DFT results

r²SCAN+U predicts that CoO$_{6}$WZn$_{2}$ [R3, #146] (at 300 K) has a median free path (heat carriers) of 20 nm, a median speed (heat carriers) of 2.6 km/s and a median lifetime (heat carriers) of 6.3 ps.
r2SCAN predicts that L10 NiCu [P4/mmm] (at 600 K) has a median free path (heat carriers) of 4.9 nm, a median speed (heat carriers) of 2.8 km/s and a median lifetime (heat carriers) of 1.6 ps.
r²SCAN+rVV10 predicts that NiGa2Te4 [P1] (at 600 K) has a median free path (heat carriers) of 19 nm, a median speed (heat carriers) of 1.8 km/s and a median lifetime (heat carriers) of 10 ps.
r2SCAN gives ordered GaAs$_{0.75}$P$_{0.25}$ [P$\bar{4}$3m, #215] (at 300 K) a median free path (heat carriers) of 350 nm, a median speed (heat carriers) of 2.8 km/s and a median lifetime (heat carriers) of 110 ps.
r2SCAN gives sillimanite (Al2SiO5) [Pnma] (at 300 K) a median free path (heat carriers) of 55 nm, a median speed (heat carriers) of 4.6 km/s and a median lifetime (heat carriers) of 11 ps.
r2SCAN gives Hf$_{2}$MgO$_{5}$ [Cmcm, #63] (at 600 K) a median free path (heat carriers) of 42 nm, a median speed (heat carriers) of 2.9 km/s and a median lifetime (heat carriers) of 12 ps.
r2SCAN predicts that strontianite (CO$_{3}$Sr) (at 300 K) has a median free path (heat carriers) of 13 nm, a median speed (heat carriers) of 2.7 km/s and a median lifetime (heat carriers) of 4.3 ps.
r2SCAN predicts that Mn$_{2}$RhSe$_{4}$ [Cm, #8] (at 300 K) has a median free path (heat carriers) of 11 nm, a median speed (heat carriers) of 1.9 km/s and a median lifetime (heat carriers) of 5.7 ps.